Cu$_2$C$_5$NH$_4$SBr [Pc]
functional: r²SCAN
elastic constant (C44): 11.7 GPa
elastic constant (C55): 9.9 GPa
elastic constant (C66): 6.4 GPa
elastic constant (C15): -2.9 GPa
elastic constant (C25): -6.0 GPa
elastic constant (C35): -5.7 GPa

Sr3CaCu2O6 [Cm]
functional: r²SCAN and HSE06
elastic constant (C46): 9.3 GPa

Ga$_7$S$_{10}$ [R32]
functional: r²SCAN
elastic constant (C11): 50.9 GPa
elastic constant (C12): 10.6 GPa
elastic constant (C13): 11.3 GPa
elastic constant (C33): 80.6 GPa
elastic constant (C44): 22.1 GPa
elastic constant (C14): -2.7 GPa

CaHfSi$_2$O$_7$ [C2]
functional: r²SCAN
elastic constant (C46): 24.0 GPa

InAlN2 [Pmc21]
functional: r²SCAN
elastic constant (C11): 295 GPa
elastic constant (C12): 118 GPa
elastic constant (C13): 94.2 GPa
elastic constant (C22): 298 GPa
elastic constant (C23): 107 GPa
elastic constant (C33): 326 GPa

tellurium dioxide (TeO$_2$) [Fdd2]
functional: r²SCAN
elastic constant (C11): 48.7 GPa
elastic constant (C12): 37.2 GPa
elastic constant (C13): 23.7 GPa
elastic constant (C22): 145 GPa
elastic constant (C23): 16.1 GPa
elastic constant (C33): 41.3 GPa

kalsilite (KAlSiO$_4$) [P6$_3$]
functional: r²SCAN
elastic constant (C11): 107 GPa
elastic constant (C12): 29.3 GPa
elastic constant (C13): 32.9 GPa
elastic constant (C33): 206 GPa
elastic constant (C44): 15.1 GPa

K$_2$PbP$_4$O$_{12}$ [I$\bar{4}$]
functional: r²SCAN
elastic constant (C11): 61.0 GPa
elastic constant (C12): 8.7 GPa
elastic constant (C13): 13.9 GPa
elastic constant (C33): 62.5 GPa
elastic constant (C44): 18.9 GPa
elastic constant (C66): 17.0 GPa